Calculated properties

Within r2SCAN, the (110) surface plane of monoclinic SrIrCuO5 in C2/c, no. 15 (film 10.1 angstroms in thickness) is found to have a D(E) averaged from about 0.2 eV below to about 0.2 eV above EF of 0.251 states/eV per atom, a spin polarization near the Fermi level of -17.49 % and a largest on-site spin moment of 1.046 μB.
SrIr2Si2 in I4/mmm was studied in HSE12, where its D(E) averaged from about 0.2 eV below to about 0.2 eV above EF equals 0.196 states/eV per atom.
tetragonal Ti3Ge2 in P4/mbm, no. 127 was studied in MS0, where its D(E) averaged from about 0.2 eV below to about 0.2 eV above EF equals 0.801 states/eV per atom.
Within optPBE-vdW, the (110) surface plane of tetragonal Y4RuPt3 in P4/mmm, no. 123 (film 12.1 angstroms in thickness) is found to have a D(E) averaged from about 0.2 eV below to about 0.2 eV above EF of 0.627 states/eV per atom.
Within HISS+SOC, the (100) surface plane of orthorhombic Au2SnBi in Pmmn, no. 59 (film 11.0 angstroms in thickness) (remark: doubtful) is found to have a D(E) averaged from about 0.2 eV below to about 0.2 eV above EF of 0.335 states/eV per atom.
Within HSE06, a (11-20)-oriented film of LaAg2Zn (film thickness ~11 Å, plane indexed on the ordered lattice, Au replacing the outermost Ag atoms) is found to have a D(E) averaged from about 0.2 eV below to about 0.2 eV above EF of 0.596 states/eV per atom.
Within r2SCAN, the (110) surface plane of orthorhombic W3Mo2Ni in Amm2, no. 38 (film 7.8 angstroms in thickness) is found to have a D(E) averaged from about 0.2 eV below to about 0.2 eV above EF of 0.885 states/eV per atom.
The (101) surface plane of tetragonal CaNi4Si2 in I4/mcm, no. 140 (film 12.7 angstroms in thickness) was studied in PBEsol, where its D(E) averaged from about 0.2 eV below to about 0.2 eV above EF equals 0.583 states/eV per atom.
Within BEEF-vdW, the (11-20) surface of MgLaSc2Pd4 in R-3m (11.4 Å film) is found to have a D(E) averaged from about 0.2 eV below to about 0.2 eV above EF of 0.740 states/eV per atom.
Within r2SCAN, cubic Hf2MoPd in Fm-3m, no. 225 is found to have a D(E) averaged from about 0.2 eV below to about 0.2 eV above EF of 0.379 states/eV per atom and a Fermi-surface average of vF of 4.433 10⁵ m/s.
Within PBEsol, a (101)-oriented film of W2Mo (t_film ≈ 12 Å, surface ∥ parent {310}_cubic, outermost W → Ta) is found to have a D(E) averaged from about 0.2 eV below to about 0.2 eV above EF of 0.617 states/eV per atom.
Within PBEsol, the (110) surface plane of tetragonal Co2CuAl2 in I4/mmm, no. 139 (film 8.0 angstroms in thickness) is found to have a D(E) averaged from about 0.2 eV below to about 0.2 eV above EF of 0.719 states/eV per atom, a spin polarization near the Fermi level of -41.48 % and a largest on-site spin moment of 1.227 μB.
The (100) surface plane of tetragonal Y5SiSe4 in I4/m, no. 87 (film 18.1 angstroms in thickness) was studied in r2SCAN, where its D(E) averaged from about 0.2 eV below to about 0.2 eV above EF equals 0.379 states/eV per atom.
Within LDA, hexagonal Pd6SnTe2 in P-62m, no. 189 is found to have a D(E) averaged from about 0.2 eV below to about 0.2 eV above EF of 0.431 states/eV per atom.
Within HISS, the (110) surface plane of tetragonal LaYAgCu in P4mm, no. 99 (film 10.0 angstroms in thickness) is found to have a D(E) averaged from about 0.2 eV below to about 0.2 eV above EF of 0.744 states/eV per atom.
The (110) surface plane of cubic ScFeIrRh in F-43m, no. 216 (film 4.4 angstroms in thickness) was studied in PBEsol, where its D(E) averaged from about 0.2 eV below to about 0.2 eV above EF equals 1.021 states/eV per atom, its spin polarization near the Fermi level equals -4.26 % and its largest on-site spin moment equals 2.795 μB.
The (110) surface plane of tetragonal ZrTa2Nb3 in P4/mmm, no. 123 (film 4.7 angstroms in thickness) was studied in HSEsol (remark: doubtful), where its D(E) averaged from about 0.2 eV below to about 0.2 eV above EF equals 1.027 states/eV per atom.
Within TM, the (100) surface plane of orthorhombic Sc2Co2Si in Immm, no. 71 (film 5.6 angstroms in thickness) is found to have a D(E) averaged from about 0.2 eV below to about 0.2 eV above EF of 0.870 states/eV per atom.
The (100) surface plane of tetragonal Cs3PtO4 in I4/mmm, no. 139 (film 13.5 angstroms in thickness) was studied in r2SCAN, where its D(E) averaged from about 0.2 eV below to about 0.2 eV above EF equals 1.434 states/eV per atom.
Within r2SCAN, the (11-20) surface plane of hexagonal MoNiCu in P-6m2, no. 187 (film 8.2 angstroms in thickness) is found to have a D(E) averaged from about 0.2 eV below to about 0.2 eV above EF of 1.054 states/eV per atom.
The (101) surface plane of tetragonal Sr8Ca in I4/mmm, no. 139 (film 10.6 angstroms in thickness) was studied in r2SCAN, where its D(E) averaged from about 0.2 eV below to about 0.2 eV above EF equals 1.319 states/eV per atom.
Within r2SCAN, the (10-10) surface plane of rhombohedral V3W3Ge2 in R32, no. 155 (film 5.9 angstroms in thickness) is found to have a D(E) averaged from about 0.2 eV below to about 0.2 eV above EF of 0.886 states/eV per atom.
Within AM05, cubic ScAgCuIn in F-43m, no. 216 is found to have a D(E) averaged from about 0.2 eV below to about 0.2 eV above EF of 0.383 states/eV per atom and a Fermi-surface average of vF of 5.953 10⁵ m/s.
The (101) surface plane of tetragonal PtAuSn4 in P4/mmm, no. 123 (film 3.8 angstroms in thickness) was studied in PBEsol (remark: doubtful), where its D(E) averaged from about 0.2 eV below to about 0.2 eV above EF equals 0.637 states/eV per atom.
Within PBEsol, the (100) surface plane of orthorhombic Ca2MgPd2 in Immm, no. 71 (film 6.5 angstroms in thickness) is found to have a D(E) averaged from about 0.2 eV below to about 0.2 eV above EF of 0.484 states/eV per atom.
Within PBEsol, the (001) surface of Ca3InGa in Cmcm (10.5 Å film) is found to have a D(E) averaged from about 0.2 eV below to about 0.2 eV above EF of 0.660 states/eV per atom.
Within PBEsol, hexagonal La3MnGa3Ge2 in P-62m, no. 189 (remark: not the ground state) is found to have a D(E) averaged from about 0.2 eV below to about 0.2 eV above EF of 0.560 states/eV per atom, a spin polarization near the Fermi level of -18.22 %, a G_VRH of 45.65 GPa, a VRH Young's modulus of 113.2 GPa, an elastic constant C11 of 106.2 GPa and an elastic constant C12 of 44.90 GPa.
Within HSEsol+SOC, the (100) surface plane of tetragonal BaPtZn3 in I4mm, no. 107 (film 6.6 angstroms in thickness) is found to have a D(E) averaged from about 0.2 eV below to about 0.2 eV above EF of 0.337 states/eV per atom.
Within r2SCAN, the (001) surface plane of orthorhombic YbAu3 in Pmmn, no. 59 (film 15.6 angstroms in thickness) (remark: doubtful) is found to have a D(E) averaged from about 0.2 eV below to about 0.2 eV above EF of 0.258 states/eV per atom.
Within r²SCAN+rVV10, the (10-11) surface plane of rhombohedral Ca4Au2Ge in R-3m, no. 166 (film 4.3 angstroms in thickness) is found to have a D(E) averaged from about 0.2 eV below to about 0.2 eV above EF of 0.941 states/eV per atom.
tetragonal TiTaSb in I4/mmm, no. 139 was studied in r2SCAN, where its D(E) averaged from about 0.2 eV below to about 0.2 eV above EF equals 0.574 states/eV per atom.
Within HSEsol, the (100) surface plane of tetragonal LaTaGe in P4/nmm, no. 129 (film 8.1 angstroms in thickness) is found to have a D(E) averaged from about 0.2 eV below to about 0.2 eV above EF of 0.529 states/eV per atom.